- CsPbPO4 [Pnma]: r2SCAN ωLO,max 1087 1/cm